{"formula": "Hf2IrRhPd2Ga2", "sg": "P-4m2", "xc": "PBEsol", "average volume per atom [Å^3/atom]": 16}
{"formula": "Cd4ZnS5", "sg": "I-4m2", "case": "-0.8% biaxial strain in the (001) plane", "xc": "PBEsol", "onset energy of strong light absorption (abs. coeff. 10/μm) [eV]": 2.737, "spectral reflectance at 589 nm [%]": 21.55, "n(589 nm)": 2.704, "n(193 nm)": 2.090, "absorption index k at 193 nm": 1.836}
{"formula": "NaAgBaFeV2O8", "sg": "P3m1", "case": "+2% biaxial strain in the (0001) plane", "xc": "PBEsol", "E_strained − E_unstrained [meV/atom]": 6.034, "half-trace of the in-plane stress tensor (compression negative) [GPa]": 3.966}
{"formula": "ZrHf3N4", "sg": "Cmmm", "xc": "MACE-MPA-0 (machine-learned potential)", "bulk elastic modulus [GPa]": 272}
{"formula": "ZnInPTe", "sg": "R3m", "xc": "r²SCAN", "electron band mass [m0]": 0.09}
{"formula": "C4H10Se", "sg": "P1", "case": "+0.5% biaxial strain in the (010) plane", "xc": "rVV10", "hole conductivity effective mass (directional harmonic mean) [m0]": 5.059}
{"formula": "ZrNb3CrN5", "sg": "Imm2", "xc": "PBEsol+DMFT", "largest persistent d-electron local moment in the paramagnet [μB]": 2.384, "maximum equal-time d-shell moment [μB]": 2.809}
{"formula": "β-tungsten oxide (W10O29)", "case": "+2.4% shear strain between [001] and [010]", "xc": "r²SCAN", "remark": "doubtful: the cells may differ in a second way, such as a distortion that only some of them made, so their differences needn't come from the stated change", "avg. NN distance rNN [Å]": 1.815}
{"formula": "TaPt2Se4STe", "sg": "Cm", "xc": "BLYP", "density of states N(E) averaged over approximately EF ± 0.2 eV [states/eV per atom]": 0.443}
{"formula": "hafnia", "sg": "Pa-3", "xc": "r²SCAN", "onset energy of strong light absorption (abs. coeff. 10/μm) [eV]": 5.388, "spectral reflectance at 589 nm [%]": 14.48, "n(589 nm)": 2.228, "absorption index k at 589 nm": 0.000, "n(193 nm)": 2.876, "observed": "HfO2 (phase not stated): refractive index 2.08 (at 480 nm)"}
{"formula": "Ti2NbSb", "sg": "Ama2", "case": "-0.75% biaxial strain in the (001) plane", "xc": "PET-OMat-S (machine-learned potential)", "E_strained − E_unstrained [meV/atom]": 0.932, "half-trace of the in-plane stress tensor (compression negative) [GPa]": -1.106}
{"formula": "BAl6P2As5", "sg": "Imm2", "case": "+1% biaxial strain in the (001) plane", "xc": "PET-MAD-S 1.6+D3(BJ) (machine-learned potential)", "E_strained − E_unstrained [meV/atom]": 1.636, "half-trace of the in-plane stress tensor (compression negative) [GPa]": 1.250}